## Sc5HfRh4 in #123
r2SCAN results
maximum ρλ over the transport axes: 24.2 ×10⁻¹⁶ Ω m²

## BaPd4Ga6 in #187
r2SCAN results
maximum ρλ over the transport axes: 22.0 ×10⁻¹⁶ Ω m²

## CaAuSn2 in #63
r2SCAN results
maximum ρλ over the transport axes: 26.5 ×10⁻¹⁶ Ω m²

## Ca2NiIr3Sn4 in #115
r2SCAN results
maximum ρλ over the transport axes: 34.5 ×10⁻¹⁶ Ω m²
degree of spin polarization of the current: 15 %

## La3YSb2 in #72
r2SCAN+rVV10 results
maximum ρλ over the transport axes: 108 ×10⁻¹⁶ Ω m²
degree of spin polarization of the current: 23 %

## Ta5Sn2Si in #140
r2SCAN results
maximum ρλ over the transport axes: 26.4 ×10⁻¹⁶ Ω m²

## Y5PdCu4 in #123
r2SCAN results
maximum ρλ over the transport axes: 21.8 ×10⁻¹⁶ Ω m²

## HfIrSn in #189
r2SCAN results
maximum ρλ over the transport axes: 297 ×10⁻¹⁶ Ω m²

## Zr3Te in #11
r2SCAN results
maximum ρλ over the transport axes: 44.0 ×10⁻¹⁶ Ω m²

## BaSrAu2 in Amm2
r2SCAN results
maximum ρλ over the transport axes: 27.1 ×10⁻¹⁶ Ω m²

## BaPt6B3 in #1
r2SCAN results
maximum ρλ over the transport axes: 38.8 ×10⁻¹⁶ Ω m²

## CaZrPt2As2 in #194
r2SCAN results
maximum ρλ over the transport axes: 25.7 ×10⁻¹⁶ Ω m²

## RuV4S8 in #194
r2SCAN results
maximum ρλ over the transport axes: 98.5 ×10⁻¹⁶ Ω m²
degree of spin polarization of the current: 18 %

## VPd4Cu in Pmmm
r2SCAN results
maximum ρλ over the transport axes: 18.7 ×10⁻¹⁶ Ω m²

## NbGaGe in Cmcm
r2SCAN results
maximum ρλ over the transport axes: 38.6 ×10⁻¹⁶ Ω m²

## ScNiRhSi2 in #119
r2SCAN results
maximum ρλ over the transport axes: 21.5 ×10⁻¹⁶ Ω m²

## HfZr2C2 in #15
r2SCAN results
maximum ρλ over the transport axes: 23.0 ×10⁻¹⁶ Ω m²

## La3CuAu2 in Cmmm
r2SCAN results
maximum ρλ over the transport axes: 14.3 ×10⁻¹⁶ Ω m²

## La2Cu2Au in #12
r2SCAN results
maximum ρλ over the transport axes: 24.7 ×10⁻¹⁶ Ω m²

## Li3Pd3Zn2 in R3m
r2SCAN results
maximum ρλ over the transport axes: 12.5 ×10⁻¹⁶ Ω m²

## BaSc4In5 in P4/mmm
r2SCAN results
maximum ρλ over the transport axes: 89.8 ×10⁻¹⁶ Ω m²

## WCrB2 in #38
r2SCAN results
maximum ρλ over the transport axes: 16.0 ×10⁻¹⁶ Ω m²

## LuCuSb2 in #129
r2SCAN results
maximum ρλ over the transport axes: 48.1 ×10⁻¹⁶ Ω m²

## Ta2Nb4Au3C3 in #15
r2SCAN results
maximum ρλ over the transport axes: 14.6 ×10⁻¹⁶ Ω m²

## Zr3C2P in #194
r2SCAN results
maximum ρλ over the transport axes: 97.5 ×10⁻¹⁶ Ω m²

## SrCaSnN in Cmcm
r2SCAN results
maximum ρλ over the transport axes: 719 ×10⁻¹⁶ Ω m²

## VW4Mo in #164
r2SCAN results
maximum ρλ over the transport axes: 10.2 ×10⁻¹⁶ Ω m²

## BaZnIn3 in #119
r2SCAN results
maximum ρλ over the transport axes: 25.4 ×10⁻¹⁶ Ω m²

## LaZn4 in #63
r2SCAN results
maximum ρλ over the transport axes: 19.8 ×10⁻¹⁶ Ω m²

## La3Cu2Al3 in #63
r2SCAN results
maximum ρλ over the transport axes: 28.9 ×10⁻¹⁶ Ω m²

## NbCrB3 in #63
r2SCAN results
maximum ρλ over the transport axes: 22.1 ×10⁻¹⁶ Ω m²

## Mg3Ag6Ga2 in #12
r2SCAN results
maximum ρλ over the transport axes: 16.9 ×10⁻¹⁶ Ω m²